First-principles data

* orthorhombic Hf0.5Zr0.5O2(100)/amorphous SiO2 stack, Hf atom (bonded to 2 F at 1.92 to 2.14 Å and 4 O at 1.95 to 2.25 Å; bonded to the added F; 0.9 Å into the orthorhombic Hf0.5Zr0.5O2 from the interface) at an O vacancy with added 2 F (charge 0; at the interface) in a stack: r²SCAN ΔSCF on HSE06 geometries (remark: atoms' shifts narrowly missed their lab check; one small model of the interface; the alloy is an ordered stand-in; the frozen core made Hf's shifts 21% too large in test molecules) change in the same atom's Hf 4f binding energy on introducing the defect -0.05 eV
* monoclinic HfO2 (space group P21/c), Nb on Hf's site next to a vacancy of O, charge +1, on the O site with 4 Hf at 2.14 to 2.25 Å, atom: Hf with 6 O at 2.04 to 2.20 Å, 2.2 Å from the defect: HSE06 ΔSCF on r²SCAN geometries (remark: such values missed their lab check, which had only other elements; the frozen core may make Hf's shifts 10 to 20% too large) Hf 4f core-level shift (CLS) referenced to the ideal bulk crystal -0.19 eV
* all-amorphous HfO2-on-SiO2 stack, Hf atom (bonded to 5 O at 1.96 to 2.28 Å and 2 H at 2.00 to 2.33 Å; bonded to the added H; 1.5 Å into the amorphous HfO2 from the interface) at an O vacancy with added 2 H (charge 0; 0.6 Å into the amorphous HfO2 from the interface) in a stack: r²SCAN ΔSCF on HSE06 geometries (remark: atoms' shifts narrowly missed their lab check; one small model of the interface; includes a wider rearrangement of the stack; the frozen core made Hf's shifts 21% too large in test molecules) change in the same atom's Hf 4f binding energy on introducing the defect 0.13 eV
* HfO2-on-SiO2 dielectric stack on the (110) surface of silicon, Hf atom (bonded to 6 O at 1.86 to 2.57 Å; 2.5 Å from the defect's centre; 2.2 Å into the amorphous HfO2 from the SiO2/HfO2 interface nearest the channel's lower face) at interstitial H (charge +1; 1.2 Å into the amorphous HfO2 from the SiO2/HfO2 interface nearest the channel's lower face) in a stack: HSE06 ΔSCF (remark: atoms' shifts narrowly missed their lab check; one small model of the interface; a final state kept from drawing electrons into an empty level; the frozen core made Hf's shifts 21% too large in test molecules) Hf 4f binding energy shift relative to the average inside the defect-free amorphous HfO2 0.17 eV